Simulation summary

1. cubic NiPSe in No. 198, (100) slab, slab: large: BEEF-vdW, on RPBE's structures ΔE_COOH* (BEEF-vdW) -0.49 eV, ΔE_HCOO* (BEEF-vdW) -0.72 eV, BEEF-vdW adsorption energy difference (COOH minus HCOO) 0.24 eV
2. tetragonal Co4Al2CAs in No. 99, (001) slab, slab: large: BEEF-vdW, on RPBE's structures ΔE_COOH* (BEEF-vdW) -0.67 eV, ΔE_HCOO* (BEEF-vdW) -0.33 eV, BEEF-vdW adsorption energy difference (COOH minus HCOO) -0.34 eV
3. orthorhombic NiAg6Au17 in No. 71, (101) slab: BEEF-vdW, on RPBE's structures ΔE_COOH* (BEEF-vdW) -0.57 eV, BEEF-vdW adsorption energy difference (COOH minus HCOO) 0.32 eV, ΔE_HCOO* (BEEF-vdW) -0.88 eV
4. tetragonal Co2AlP in No. 123, (001) slab, slab: large: BEEF-vdW, on RPBE's structures ΔE_COOH* (BEEF-vdW) -0.41 eV, ΔE_HCOO* (BEEF-vdW) -0.64 eV, BEEF-vdW adsorption energy difference (COOH minus HCOO) 0.23 eV